Simulation summary

Randomly placed Cu atoms on Mo sites in Mo in Im-3m (12.0 per 100 lattice sites, atoms at rest, averaged over directions) was studied in LDA + Kubo-Greenwood on PBEsol geometries, where its residual resistivity equals 55.8 μΩ cm and its residual resistivity per defect concentration equals 4.6 μΩ cm per % of sites.